With ωB97M-V/SMD//B3LYP-D4, we obtain for the wet-etch step in which aqueous OH⁻ breaks the Si-O bond of the SiO2 cluster model Si(OH)3-OSiH3 (2 further explicit waters, etchant at 1 mol/L, associative path) (remark: this method missed its lab check) a gas-phase electronic term ΔE‡_gas of the Gibbs energy of activation at 25 °C of 9.8 kJ/mol, a continuum solvation contribution to the Gibbs energy of activation at 25 °C of 37.0 kJ/mol, a ΔZPE term of the free-energy barrier ΔG‡ at 25 °C of -1.7 kJ/mol, a thermal enthalpy contribution to the Gibbs free energy of activation at 25 °C of -2.9 kJ/mol and a −TΔS contribution to ΔG‡ at 25 °C of 7.1 kJ/mol.
Calculations on NiPdTe (space group Pnma) (r2SCAN structure, axes b < c < a) with r²SCAN with spin–orbit coupling + Boltzmann transport with a constant mean free path (remark: not checked against measurements) yield a Δρ_⊥/ρ_0 (orbital, averaged over three axes, Bλ = 100 T·nm) of 3.3 %, a Δρ_⊥/ρ_0 (orbital, averaged over three axes, Bλ = 1000 T·nm) of 66 %, a relative resistivity change from orbital motion in a longitudinal magnetic field, averaged over three axes at Bℓ = 100 T nm of 1.6 % and a relative resistivity change from orbital motion in a longitudinal magnetic field, averaged over three axes at Bℓ = 1000 T nm of 25 %.
With r2SCAN, we obtain for an unsupported 1.18-nm-thick nanosheet with (111) faces, made of molybdenum (space group Im-3m) (13 atomic layers) a relaxed d_1,2 (top layer = 1) of 0.734 angstrom, a relaxed d_2,3 (top layer = 1) of 0.725 angstrom and a relaxed d_3,4 (top layer = 1) of 1.003 angstrom.
With RPBE//rev-vdW-DF2, we obtain for Me-amd adsorbed on Al/Rh-terminated RhAl(110) (Me-amd: N,N'-dimethylacetamidinate) (remark: the same calculation in rev-vdW-DF2 missed its lab check) a formation energy referenced to gas-phase CH4, NH3 and H2 of 5.15 eV.
With HSE06 on r²SCAN geometries, we obtain for cubic SiC (3C, F-43m) with 3.7% of the carbon atoms replaced by aluminum (1.8×10²¹ cm⁻³) (periodic array of neutral dopants, at the undoped r2SCAN lattice, no spin-orbit coupling) (remark: not checked against measurements) a shift of the conduction band minimum on doping, referenced to the host atomic cores of 0.049 eV, an unfolded weight at the conduction band edge E_c of 93 %, an Al share of the CB edge of 4.4 % and a minority-spin CBM minus majority-spin CBM of 0.025 eV.
Calculations on an H atom (neighbours Ga at 1.59 Å (which has 3 O), In at 1.97 Å (5 O); nearest O at 2.64 and 2.69 Å) at an O vacancy holding one H (charge 0; as H on metal; the missing O was bonded to 1 In and 2 Ga; nearest metals Ga at 1.9 Å, In at 2.1 Å, Ga at 2.6 Å, Zn at 2.7 Å and In at 3.3 Å) in amorphous In-Ga-Zn-O (In:Ga:Zn = 1:2:1) with LAK on r²SCAN geometries (remark: a learned potential made the glass; this form is never the stable one in HSE06) yield a s-channel spin population in the atom's projector augmented-wave sphere of 0.002 electrons.
With PBEsol, we obtain for an unsupported nanowire of diameter 1.95 nm with its axis along [110], made of platinum (space group Fm-3m) (55 atoms per repeat) a proportion of bulk bonds up to 3.32 Å long missing from the unrelaxed as-cut structure of 13 % and a fraction of atoms with CN < CN_bulk in the ideal bulk-truncated structure of 42 %.
Calculations on the reactant-side complex (HfI4 + SiCl(OSiH3)3 → HfClI3 + SiI(OSiH3)3, gas phase) (singlet; second reactant: a molecular model of a chloride; surface modeled: silica) with PW6B95-D3(BJ)//ωB97X-D3(BJ) (remark: not checked against measurements) yield a H(298 K) − ΣH(free reactants, 298 K) of -54.6 kJ/mol.